Calculations on wurtzite-structure Zn₀.₆₇Mg₀.₃₃O with 4.17% cation-site occupancy by silicon and 4.17% charge-compensating metal-site vacancies (stress-free, one quasi-random Zn28Mg16Si2O48 cell) with HSE06 (remark: not checked against measurements) yield a longitudinal sound speed along c at open circuit of 6.49 km/s.
With r2SCAN+rVV10, we obtain for wurtzite GaN with 8.33% Zn and 8.33% Zr on the cation sublattice ((0001) film at +2% biaxial strain, one quasi-random Ga40Zn4Zr4N48 cell) (remark: not checked against measurements) a longitudinal sound speed along c at open circuit of 7.34 km/s.